We ran PBE+U on rhombohedral intermetallic Eu2Co12Ni5 in R-3m, No. 166 and found that its calculated E_CBM − E_VBM over the mesh k-points only (may exceed the true Eg, taken as 0 if below 0.1 eV) is 0.00 eV.